crystal & space group & system & observed & method & remark & result \\
\hline
Rb2SnTe5 & Fmmm & As substituting for Te (6-fold site), 1 in 20 & - & hybrid DFT (HSE06) & - & calculated widest gap in the density of states around E$_F$ 0.768 eV; calculated occupied-unoccupied gap 0.768 eV; cell spin magnetic moment 1 μ_B; maximum site-projected spin moment 0.357 μ_B \\
Ruddlesden-Popper strontium orthotitanate & - & - & a = 3.88, c = 12.6 Å (K2NiF4 type, X-ray diffraction) & DFT (PBEsol) & - & lattice parameter a 3.876 Å; c lattice constant 12.52 Å \\
Fe$_2$Ir & C2/m, monoclinic & - & - & DFT (PBEsol) & doubtful: it relaxed to a cell whose proportions differ from the given one's by over 8%; without LO-TO splitting & highest Γ-point phonon frequency 311 cm^-1 \\
InBNP & Cm & (010) surface, 7.5 Å film & - & DFT (r2SCAN) & doubtful: the cells may differ in a second way, such as a distortion that only some of them made, so their differences needn't come from the stated change & surface energy γ -0.24 J m⁻² \\
Ca$_8$Pd$_3$Au$_3$Zn$_2$ & Fmm2, orthorhombic & - & - & optB88-vdW & doubtful: it includes the strain energy of another functional's geometry & formation enthalpy -0.73 eV per atom \\
LaYAg2 & Fm-3m & Pt substituting for Ag, 1 in 16 & - & r2SCAN+D3(BJ)-ATM & - & substitutional energy -2.03 eV \\
Cs$_2$SnHg$_2$Te$_4$(010) slab & C2/m, monoclinic & 9.4 Å slab & - & DFT (r2SCAN) & - & electron affinity 2.98 eV \\
ZrCoZn(10-10) slab & P-62m, hexagonal & 17.6 Å slab & - & rVV10 & - & DOS near E$_F$ (about ±0.2 eV) 0.830 states/eV per atom \\